Simulation summary

CrRh3 (#59)
functional: r²SCAN
largest spin moment within a sphere: 2.60 μB

La2Ni2In (#127)
functional: r²SCAN
plasma frequency: 3.63 eV
rms Fermi velocity: 4.05 ×10⁵ m/s
resistivity times mean free path: 16.0 ×10⁻¹⁶ Ω m²
lowest plasma frequency: 3.37 eV
highest plasma frequency: 4.11 eV
resistivity times mean free path along best axis: 13.1 ×10⁻¹⁶ Ω m²

Rb5PuO6 (#12)
functional: r²SCAN
bulk modulus: 36 GPa

ZrBi (#129)
functional: r2SCAN+rVV10
states at the Fermi level: 0.55 per eV per atom